Formula & Symmetry & System & Theory & Density of states within about 0.2 eV of the Fermi level [states/eV per atom] \\
\hline
WMo2Ge6 & Fmmm & (100) surface, 4.7 Å film & r2SCAN & 0.714 \\
ordered In0.6Ga0.4Te & C2/m, no. 12 & (010)-oriented surface, film thickness 8.5 Å & PBEsol & 0.337 \\